A (100) film of TiMn2Ga3 (about 8 Å thick ({110} on the underlying tetragonal axes), with Sn for the outermost Ga) was studied in SOGGA, where its mean density of states in a window of roughly ±0.2 eV centred on E_F equals 0.569 states/eV per atom, its spin polarization near the Fermi level equals 4.85 % and its maximum site-projected spin moment equals 2.791 Bohr magnetons.

A Ba dopant on a Sr site in SrMg11Pt (C2/m) (1 in 4) was studied in vdW-DF-C09 (remark: doubtful: it includes the strain energy of another functional's geometry), where its substitution energy E_sub equals -0.06 eV.

Within DFT (r2SCAN), the (110) surface plane of Zr3Fe2Ir (P4/mmm) (4.5 Å film) is found to have a mean density of states in a window of roughly ±0.2 eV centred on E_F of 0.933 states/eV per atom, a spin polarization near the Fermi level of -33.85 % and a maximum site-projected spin moment of 2.519 Bohr magnetons.

Within DFT (PBEsol), RbK2MoSe4 (I-42m) (remark: doubtful: the cell and its end members may not have kept one structure) is found to have an energy relative to the composition-weighted average of K3MoSe4 and Rb3MoSe4 in their I-43m forms of 0.569 meV per atom.

Within DFT-LDA, the (001) surface plane of TiNb5Mo6 (Immm) (20.3 Å film) is found to have a mean density of states in a window of roughly ±0.2 eV centred on E_F of 0.865 states/eV per atom.

Zn substituting for Al (next to 5 Al, 4 Ni and 4 Pt) in RhPtNiAl3 (P4mm) (1 in 12) was studied in DFT-LDA, where its mean density of states in a window of roughly ±0.4 eV centred on E_F equals 0.385 states/eV per atom.

Within r²SCAN+SOC, the (100) surface plane of Ti2Pt2Pd (P4/mbm) (7.3 Å film) is found to have a calculated electronic band gap of 0.00 eV.

Within DFT-LDA, BaCu2HfSe4 (I222) (remark: doubtful: it includes the strain energy of another functional's geometry) is found to have a ΔH_f of -0.92 eV atom⁻¹.

HfZr5P2As2 (Cm) was studied in MS0, where its calculated electronic band gap equals 0.00 eV.

The (100) surface plane of Pt4CuSn (C2/m) (8.8 Å film) was studied in HSE12s, where its workfunction equals 5.08 eV.

The (100) surface plane of Mg2LaZn2 (I4/mmm) (6.5 Å film) was studied in DFT (r2SCAN), where its mean nearest-neighbour distance equals 2.741 angstrom, its z_max − z_min of the slab's atomic positions equals 4.290 angstrom and its min. internuclear distance equals 2.486 angstrom.

Within WC, Rb (I4/mmm) (remark: doubtful: it relaxed to a cell whose proportions differ from the given one's by over 8%) is found to have a mean density of states in a window of roughly ±0.2 eV centred on E_F of 0.771 states/eV per atom and an average v_F of 7.936 10⁵ m/s.

KAgCdSe2 (P-1) was studied in hybrid DFT (HSE06), where its calculated largest eigenvalue gap in the neighborhood of the Fermi level equals 2.399 eV and its calculated energy gap between occupied and unoccupied states equals 2.399 eV.

The (10-10) surface plane of Ca3ZnAl3Sn2 (P-62m) (18.8 Å film) was studied in hybrid DFT (HSE06), where its workfunction equals 3.17 eV.

BaMgCu (P4/nmm) was studied in DFT (PBEsol), where its bulk modulus equals 19 GPa.

Within DFT (r2SCAN), a Be dopant on a Ga site in In2Ga2PAs3 (P-4m2) (1 in 8) is found to have an a-axis lattice constant of 4.084 angstrom, a c of 11.72 angstrom, an average nearest-neighbor distance at the 4-coordinate dopant site of 2.312 angstrom and a relative change in volume per atom of -1.752 %.

Within rev-vdW-DF2, ZrW2MoSe3S5 (Pm) is found to have a mean density of states in a window of roughly ±0.4 eV centred on E_F of 0.314 states/eV per atom and an energy relative to the composition-weighted average of ZrW2MoS8 and ZrW2MoSe8 in their Pmm2 forms of 6.853 meV per atom.

Within BEEF-vdW, Mg2Al4Ti2SO11 (P1) (middle pair) (remark: doubtful: the cells may differ in a second way, such as a distortion that only some of them made, so their differences needn't come from the stated change) is found to have a calculated largest eigenvalue gap in the neighborhood of the Fermi level of 2.904 eV and a calculated energy gap between occupied and unoccupied states of 2.904 eV.

Within r²SCAN+D3(BJ)-ATM, a neutral vacant Sb site (site 2 of 4) in ordered GaAs0.125Sb0.875 (Amm2) (32-atom cell, from the pure elements) (remark: doubtful: it includes the strain energy of another functional's geometry) is found to have an E_f of 3.25 eV.

A two-dimensional (2D) nanosheet of ErSCl (Pmmn) (1 layer) was studied in rVV10, where its maximum site-projected spin moment equals 2.833 Bohr magnetons.

Neutral As on the P site (site 1 of 2) in Ga3P2As (Cc) (36-atom cell) was studied in DFT (r2SCAN), where its average outward relaxation of the first-neighbor shell around the defect equals 0.061 angstrom and its largest host-atom relaxation distance equals 0.065 angstrom.

Within DFT-LDA, the (110) surface of VMnRuCo (F-43m) (4.1 Å film) (remark: doubtful) is found to have a workfunction of 4.47 eV.

An In dopant on an Ag site in Ag2Cu3Al8 (Cmmm) (1 in 4) was studied in vdW-DF-C09 (remark: doubtful: it includes the strain energy of another functional's geometry), where its substitution energy E_sub equals 1.05 eV.

Within hybrid DFT (HSE06), a neutral vacant Ca site in BaCaZnSe3 (Cmcm) (36-atom cell) is found to have a calculated largest eigenvalue gap in the neighborhood of the Fermi level of 2.394 eV, a calculated energy gap between occupied and unoccupied states of 0.000 eV, a total magnetization of the cell of 1.998 Bohr magnetons and a maximum site-projected spin moment of 0.224 Bohr magnetons.

A Nb dopant on a W site in TaWGeSi3 (P4mm) (1 in 4) was studied in WC (remark: doubtful: it includes the strain energy of another functional's geometry), where its substitution energy E_sub equals -0.68 eV.

The (11-20) surface of ScZrPSe (R3m) (5.5 Å film) was studied in r²SCAN+rVV10, where its mean density of states in a window of roughly ±0.2 eV centred on E_F equals 0.554 states/eV per atom.

The (010) surface plane of Zr2ZnAl (Amm2) (5.0 Å film) was studied in DFT (PBEsol), where its surface energy γ equals 1.81 J/m^2.

Within r²SCAN+D3(BJ), a two-dimensional (2D) nanosheet of Zr2TiS4Se2 (Cm) (1 layer) (remark: doubtful) is found to have a ΔH_f of -1.58 eV atom⁻¹.

Within PBEsol+SOC, the (10-11) surface of W6Fe7 (R-3m) (4.0 Å film) is found to have a workfunction of 4.53 eV.

Zr2CoNiGe2 (P-4m2) was studied in BLYP (remark: doubtful: it includes the strain energy of another functional's geometry), where its energy relative to the composition-weighted average of ZrCoGe and ZrNiGe in their P4/nmm forms equals 10.70 meV per atom.

Within hybrid DFT (HSE06), neutral interstitial Mg in MgZr6Bi2 (P31m) (27-atom cell) is found to have a mean density of states in a window of roughly ±0.4 eV centred on E_F of 0.539 states/eV per atom.

A neutral vacant Zn site (next to 2 Pt and 1 Zn) in Y2PtZn3 (Pmm2) (24-atom cell, from the pure elements) was studied in DFT (r2SCAN), where its E_f equals 1.31 eV.